Simulation summary

Compound; Symmetry; Method; Remark; Heat of formation [eV per atom]
Al4 As5 Ga1; I-4m2; MACE-MPA-0 (machine-learned potential); -; -0.46
In2 N5 Sc2 Y1; Cm; DFT-PBEsol; -; -1.09
Ag1 Cu2 I4; P-42m; DFT-PBEsol; -; -0.34
Ca1 Sr1 Te3 Zn1; Cmcm; DFT-r2SCAN; -; -1.45
Hf2WSSe5; P3m1; r2SCAN+rVV10; -; -1.14
Ga1 Ge2 Mg1 Y1; P3m1; DFT-HSE06; -; -0.53
SnBi3; R-3m; r2SCAN+rVV10; doubtful: it includes the strain energy of another functional's geometry; 0.07
Mo1 S1 Te1; C2/m; SevenNet-l3i5 (machine-learned potential); doubtful: it includes the strain energy of another functional's geometry; -0.40
Y3Co2Ga; P4/mmm; DFT-r2SCAN; -; -0.34
Lu2 Se4 Sr1; Fd-3m; WC; doubtful: it includes the strain energy of another functional's geometry; -1.87
Hg2 Mg1 S4 Zn1; I-42m; DFT-PBEsol; -; -0.65
CuZnHgBS4; I-4; DFT (LDA); -; -0.58
C1 Sc6 Sn2; Fm-3m; DFT-PBEsol; -; -0.69
Nb1 Pd3 Ta1; Cmcm; DFT-PBEsol; -; -0.35
Mg2Hf4CN; P-3m1; MACE-MPA-0 (machine-learned potential); -; -0.68
Au3 Mg2 Zn3; Amm2; vdW-DF2; doubtful: it includes the strain energy of another functional's geometry; -0.19
In2Al2SbAs3; P-4m2; BEEF-vdW; -; -0.27
CrFeCoGe; F-43m; RPA@PBEsol; doubtful: it includes the strain energy of another functional's geometry; -0.06
B1 C2 Mg2; I4/mmm; MACE-MPA-0 (machine-learned potential); -; 0.10
Cu1 Mg1 Pt6; Fm-3m; DFT-HSE06; -; -0.41
Al3 In1 S4 Se2; Cm; r2SCAN+D4; doubtful: it includes the strain energy of another functional's geometry; -1.08
As2 S2 Se2 Sr1; P1; DFT-r2SCAN; -; -0.77
LaSi2Al2; I4/mmm; PET-MAD-S 1.6 (machine-learned potential); -; -0.44
C3 Ge1 Si3 Sn1; Cm; rSCAN; doubtful: it includes the strain energy of another functional's geometry; 0.27